{"formula": "bare W(110)", "case": "reaction HfI4 → HfI3* + I* at a full inhibitor layer of butanethiol (bound by BuSH → C4H9S* + ½ H2; 6.1 per nm²), less one molecule per cell,, 1.48 nm² cell, gas at 10 Pa", "xc": "transition-state theory on r2SCAN+rVV10", "remark": "not checked against measurements; from a constrained structure, not a true saddle; the inhibitors move aside, over an unknown barrier; the product can fall back, so it assumes a further step that takes 1 s; the reference layer relaxed to a lower form; the top may be a constrained point on the way into the layer; with estimated vibrations", "log10 of the net rate per site in s⁻¹ at 150 °C, for this reaction in the absence of competing ones": -19.8, "log10 of the net rate per site in s⁻¹ at 250 °C, for this reaction in the absence of competing ones": -16.3, "log10 of the net rate per site in s⁻¹ at 350 °C, for this reaction in the absence of competing ones": -14.8}
{"formula": "a-SiO2 slab with 4.1 surface OH per nm²", "case": "reaction Mo(MeCp)(CO)2(NO) → Mo(MeCp)(CO)(NO)* + CO (Mo(MeCp)(CO)2(NO) = dicarbonyl(methylcyclopentadienyl)(nitrosyl)molybdenum) at a full inhibitor layer of (dimethylamino)trimethylsilane (bound by SiMe3(NMe2) + H* → SiC3H9* + C2H7N; 2.8 per nm²), 1.45 nm² cell, gas at 10 Pa", "xc": "transition-state theory on ωB97M-V//r2SCAN+rVV10", "remark": "not checked against measurements; one patch of a glass that a learned potential made; the slab has a lower form; with estimated vibrations", "Arrhenius activation energy of the surface reaction starting from the adsorbed state at 250 °C [eV]": 1.80, "decadic logarithm of the rate coefficient in s⁻¹ for reaction out of the adsorbed state at 250 °C": -5.4, "log10 of the back-reaction rate constant in s⁻¹ at 250 °C": 9.1, "log10 of the reaction probability at 250 °C": -17.9}
{"formula": "bare tetragonal W2N(001), of the β-Mo2N type", "case": "reaction Ru(tmm)(CO)3 → Ru(tmm)(CO)2* + CO* (Ru(tmm)(CO)3 = tricarbonyl(trimethylenemethane)ruthenium), 1.46 nm² cell", "xc": "RPBE//r2SCAN+rVV10", "remark": "not checked against measurements; its electronic state is in doubt; the slab has a lower form", "ΔEr for forming the adsorbed products from the non-interacting reactants [eV]": -2.02}
{"formula": "θ-TaN(0001) terminated by a full layer of NH at the next N sites", "case": "bis(ethylcyclopentadienyl)ruthenium adsorbed, 0.89 nm² cell", "xc": "optB88-vdW//r2SCAN+rVV10", "remark": "not checked against measurements; a structure isn't fully relaxed; crowded by its periodic images; its electronic state is in doubt", "molecular adsorption energy, E(surface + molecule) − E(surface) − E(molecule) [eV]": -1.19}
{"formula": "bare (111) face of platinum", "case": "reaction Hf(NMe2)4 → Hf(NMe2)3* + NMe2* (Hf(NMe2)4 = tetrakis(dimethylamido)hafnium) at a full inhibitor layer of butylphosphonic acid (bound by BuPO3H2 → PC4H10O3* + ½ H2; 4.8 per nm²), less one molecule per cell,, 1.67 nm² cell, gas at 10 Pa", "xc": "transition-state theory on optB88-vdW//r2SCAN+rVV10", "remark": "not checked against measurements; a surface atom is drawn up, over an unknown barrier; from a constrained structure, not a true saddle; the reference layer relaxed to a lower form; with estimated vibrations", "decadic logarithm of the rate coefficient in s⁻¹ for reaction out of the adsorbed state at 250 °C": -28.5}
{"formula": "bare (111) face of rhodium", "case": "reaction MoOCl4 → MoCl4* + O*, 0.99 nm² cell", "xc": "r2SCAN+rVV10", "remark": "r2SCAN+rVV10's magnetism here may be an artefact", "Mo–O separation at the saddle point for the bond that breaks [Å]": 2.78, "lower bound on the saddle-point imaginary frequency [1/cm]": 51}
{"formula": "amorphous MoO3 with 4.1 OH/nm² (model of the native oxide on Mo)", "case": "reaction O-[C4H12NSi]* + HfCl4 → O-HfCl3* + [C4H12NSi]Cl at a full inhibitor layer of bis(dimethylamino)dimethylsilane (bound by SiMe2(NMe2)2 + H* → SiC4H12N* + C2H7N; 2.0 per nm²), 1.46 nm² cell, gas at 10 Pa", "xc": "transition-state theory on r2SCAN+rVV10", "remark": "not checked against measurements; an unconfirmed saddle; one patch of a glass that a learned potential made; with estimated vibrations", "log10 of the net rate per site in s⁻¹ at 150 °C, for this reaction in the absence of competing ones": -1.6, "log10 of the net rate per site in s⁻¹ at 250 °C, for this reaction in the absence of competing ones": -1.2, "log10 of the net rate per site in s⁻¹ at 350 °C, for this reaction in the absence of competing ones": -1.1}
{"formula": "a-WO3 with 4.1 OH/nm² (W native oxide model)", "case": "reaction C2H5O* + H2 → EtOH + H* at a full inhibitor layer of ethanol (bound by EtOH + OH* → C2H5O* + H2O; 3.4 per nm²), 1.46 nm² cell", "xc": "rev-vdW-DF2//r2SCAN+rVV10", "remark": "r2SCAN+rVV10 missed its lab check on layers' densities and losses; one patch of a glass that a learned potential made", "barrier height measured from the adsorbed state [eV]": 1.95, "energy of the transition state with respect to the separated reactants [eV]": 1.85, "ΔEr for forming the adsorbed products from the non-interacting reactants [eV]": 1.03, "overall reaction energy, separated reactants to separated products [eV]": 1.10, "energy cost of desorbing the volatile by-product [eV]": 0.07}
{"formula": "amorphous Si3N4 with 4.3×10¹⁴ cm⁻² NH2 and 4.3×10¹⁴ cm⁻² NH", "case": "reaction [C2H4S2]H* + Ru(EtCp)2 → [C2H4S2]Ru(EtCp)* + EtCpH (Ru(EtCp)2 = bis(ethylcyclopentadienyl)ruthenium) at a full inhibitor layer of 1,2-ethanedithiol (bound by ethanedithiol + NH2* → C2H5S2* + NH3; 3.4 per nm²), less one molecule per cell,, 1.16 nm² cell", "xc": "rev-vdW-DF2//r2SCAN+rVV10", "remark": "not checked against measurements; a lower path may exist; its edge-sharing tetrahedra may be unusually reactive; one patch of a glass that a learned potential made; the reference layer relaxed to a lower form; the slab has a lower form", "energy of the transition state with respect to the separated reactants [eV]": 0.85, "barrier height measured from the adsorbed state [eV]": 1.63}
{"formula": "amorphous HfO2 with 6.7 OH per nm²", "case": "GaCl3 adsorbed on a full inhibitor layer of aniline (bound by aniline + OH* → C6H6N* + H2O; 4.2 per nm²), less one molecule per cell,, 1.19 nm² cell", "xc": "transition-state theory on optB88-vdW//r2SCAN+rVV10", "remark": "not checked against measurements; one patch of a glass that a learned potential made; with estimated vibrations", "Arrhenius Ea for molecular desorption at 250 °C [eV]": 1.18, "log10 of the molecular desorption rate constant in s⁻¹ at 150 °C": 3.7, "log10 of the molecular desorption rate constant in s⁻¹ at 250 °C": 6.4, "log10 of the molecular desorption rate constant in s⁻¹ at 350 °C": 8.3}
{"formula": "Si0.5Ge0.5(100)-(2×1), with one H on each dimer atom", "case": "reaction Ge-H* + Ru(EtCp)2 → Ge-Ru(EtCp)* + EtCpH (Ru(EtCp)2 = bis(ethylcyclopentadienyl)ruthenium), 1.22 nm² cell, gas at 10 Pa", "xc": "transition-state theory on optB88-vdW//r2SCAN+rVV10", "remark": "not checked against measurements; one random arrangement of the alloy", "Arrhenius activation energy for desorption of the gaseous product at 250 °C [eV]": 1.26, "lg(k_des/s⁻¹) for gaseous product desorption, T = 250 °C": 7.5}
{"formula": "bare TiN(100)", "case": "reaction MoCl5 → MoCl4* + Cl* at a full inhibitor layer of iodoethane (bound by EtI → C2H5* + I*; 1.7 per nm²), 1.78 nm² cell, gas at 10 Pa", "xc": "transition-state theory on r2SCAN+rVV10", "remark": "not checked against measurements; its electronic state is in doubt; the inhibitors move aside, over an unknown barrier; the product can fall back, so it assumes a further step that takes 1 s; with estimated vibrations", "log10 of the net rate per site in s⁻¹ at 250 °C, for this reaction in the absence of competing ones": -1.5, "log10 of the net rate per site in s⁻¹ at 400 °C, for this reaction in the absence of competing ones": -1.1, "log10 of the net rate per site in s⁻¹ at 550 °C, for this reaction in the absence of competing ones": -0.8}
{"formula": "bare (0001) face of ruthenium", "case": "HfCl4 adsorbed on a full inhibitor layer of p-toluidine (bound by toluidine → C7H8N* + ½ H2; 1.9 per nm²), less one molecule per cell,, 1.57 nm² cell", "xc": "r2SCAN+rVV10", "remark": "not checked against measurements", "molecular adsorption energy, E(surface + molecule) − E(surface) − E(molecule) [eV]": -3.10}
{"formula": "bare (110) face of copper", "case": "MoO2Cl2 adsorbed on a full inhibitor layer of (dimethylamino)trimethylsilane (bound by SiMe3(NMe2) → SiC5H14N* + ½ H2; 1.9 per nm²), 1.08 nm² cell, gas at 10 Pa", "xc": "transition-state theory on optB88-vdW//r2SCAN+rVV10", "remark": "not checked against measurements; with estimated vibrations", "log10 of the equilibrium site occupancy (fraction of sites) by the intact molecule at 400 °C, neglecting reactions": -2.6}
{"formula": "wurtzite-type CoO(0001) surface with a bridging OH coverage of 5.7 nm⁻² (model of the native oxide of Co)", "case": "reaction [C4H9O3P]* + Ru(tmm)(CO)3 → [C4H9O3P]Ru(tmm)(CO)2* + CO (Ru(tmm)(CO)3 = tricarbonyl(trimethylenemethane)ruthenium) at a full inhibitor layer of butylphosphonic acid (bound by BuPO3H2 → PC4H10O3* + H*; 2.8 per nm²), less one molecule per cell,, 1.40 nm² cell, gas at 10 Pa", "xc": "transition-state theory on optB88-vdW//r2SCAN+rVV10", "remark": "not checked against measurements; an unconfirmed saddle; this method nearly closes the oxide's gap; with estimated vibrations", "log10 of the net rate per site in s⁻¹ at 150 °C, for this reaction in the absence of competing ones": -9.5, "log10 of the net rate per site in s⁻¹ at 250 °C, for this reaction in the absence of competing ones": -7.6, "log10 of the net rate per site in s⁻¹ at 350 °C, for this reaction in the absence of competing ones": -6.5}
{"formula": "bare (110) face of molybdenum", "case": "reaction MoO2Cl2 → MoOCl2* + O* at a full inhibitor layer of 1-octanethiol (bound by OctSH → C8H17S* + ½ H2; 5.9 per nm²), less one molecule per cell,, 1.54 nm² cell, gas at 10 Pa", "xc": "transition-state theory on rev-vdW-DF2//r2SCAN+rVV10", "remark": "not checked against measurements; from a constrained structure, not a true saddle; its electronic state is in doubt; the inhibitors move aside, over an unknown barrier; the reference layer relaxed to a lower form; the top may be a constrained point on the way into the layer; with estimated vibrations", "decadic logarithm of the rate coefficient in s⁻¹ for reaction out of the adsorbed state at 400 °C": 6.6}
{"formula": "a-Al2O3 slab with 7.2 surface OH per nm²", "case": "reaction [C2H5S2]* + MoCl5 → Cl* + [C2H5S2]MoCl4 at a full inhibitor layer of 1,2-ethanedithiol (bound by ethanedithiol + OH* → C2H5S2* + H2O; 2.7 per nm²), 1.11 nm² cell, gas at 10 Pa", "xc": "transition-state theory on rev-vdW-DF2//r2SCAN+rVV10", "remark": "not checked against measurements; an unconfirmed saddle; one patch of a glass that a learned potential made; the slab has a lower form; with estimated vibrations", "Arrhenius activation energy of the surface reaction starting from the adsorbed state at 400 °C [eV]": 0.29, "decadic logarithm of the rate coefficient in s⁻¹ for reaction out of the adsorbed state at 400 °C": 11.0, "log10 of the back-reaction rate constant in s⁻¹ at 400 °C": 8.5, "log10 of the reaction probability at 400 °C": 0.0}
{"formula": "Ge(100)-(2×1), with one H on each dimer atom", "case": "reaction Ge-H* + RuO4 → Ge-(RuO4·H)*, 1.28 nm² cell, gas at 10 Pa", "xc": "transition-state theory on r2SCAN+rVV10", "remark": "this method missed its lab check on sticking probabilities; a lower path may exist; the path was followed in a higher electronic state", "log10 of the back-reaction rate constant in s⁻¹ at 250 °C": -6.7, "log10 of the reaction probability at 250 °C": -0.1}
{"formula": "bare CoSi2(111), ending in a Si-Co-Si trilayer", "case": "tetrakis(dimethylamido)hafnium adsorbed on a full inhibitor layer of butanethiol (bound by BuSH → C4H9S* + H*; 3.6 per nm²), 1.10 nm² cell", "xc": "optB88-vdW//r2SCAN+rVV10", "remark": "not checked against measurements", "molecular adsorption energy, E(surface + molecule) − E(surface) − E(molecule) [eV]": -1.12}
{"formula": "amorphous InGaZnO4 with 6.9 OH per nm²", "case": "reaction O-H* + Ru(EtCp)2 → O-Ru(EtCp)* + EtCpH (Ru(EtCp)2 = bis(ethylcyclopentadienyl)ruthenium) at a full inhibitor layer of aniline (bound by aniline + OH* → C6H6N* + H2O; 4.3 per nm²), less one molecule per cell,, 1.16 nm² cell, gas at 10 Pa", "xc": "transition-state theory on optB88-vdW//r2SCAN+rVV10", "remark": "not checked against measurements; a spectator ligand has slipped on or left its metal; an upper limit; from a constrained structure, not a true saddle; one patch of a glass that a learned potential made; the slab has a lower form; with estimated vibrations", "log10 of the back-reaction rate constant in s⁻¹ at 250 °C": 12.0, "log10 of the reaction probability at 250 °C": -26.2}
{"formula": "clean (001) surface of C54-TiSi2", "case": "reaction [C2H5O]* + MoCl5 → Cl* + [C2H5O]MoCl4 at a full inhibitor layer of ethanol (bound by EtOH → C2H5O* + H*; 5.1 per nm²), 1.57 nm² cell", "xc": "r2SCAN+rVV10", "remark": "not checked against measurements; the slab has a lower form", "ΔEr for forming the adsorbed products from the non-interacting reactants [eV]": -1.53}
{"formula": "hydroxylated monoclinic ZrO2(-111), with 4.5 bridging OH per nm², carrying the product of O-H* + Ru(dmpd)2 → O-Ru(dmpd)* + Hdmpd", "case": "H2 adsorbed, 1.33 nm² cell, gas at 10 Pa", "xc": "transition-state theory on HSE06-D3(BJ)//r2SCAN+rVV10", "remark": "not checked against measurements; includes a rearrangement of the surface; the precursor's own reaction is doubtful", "log10 of the equilibrium site occupancy (fraction of sites) by the intact molecule at 250 °C, neglecting reactions": -6.5}
{"formula": "Si(100)-(2×1), with one H on each dimer atom", "case": "bis(acetylacetonato)dioxomolybdenum adsorbed, 2.36 nm² cell, gas at 10 Pa", "xc": "transition-state theory on HSE06-D3(BJ)//r2SCAN+rVV10", "remark": "not checked against measurements", "log10 of the equilibrium site occupancy (fraction of sites) by the intact molecule at 250 °C, neglecting reactions": -4.9}
{"formula": "bare Co(0001)", "case": "MoO2Cl2 adsorbed on a full inhibitor layer of butylphosphonic acid (bound by BuPO3H2 → PC4H10O3* + ½ H2; 5.4 per nm²), less one molecule per cell,, 1.47 nm² cell, gas at 10 Pa", "xc": "transition-state theory on r2SCAN+rVV10", "remark": "not checked against measurements; it binds more strongly between the inhibitors; rates may be too high at low temperature; with estimated vibrations", "log10 of the equilibrium site occupancy (fraction of sites) by the intact molecule at 400 °C, neglecting reactions": -8.5}